Bi2CoIrSe2 (P21), (102) surface
functional: RPBE
DFT-RPBE adsorption energy E_ads of H: -0.49 eV

Ta2WAu (Fm-3m), (110) surface
functional: RPBE
DFT-RPBE adsorption energy E_ads of H: -0.73 eV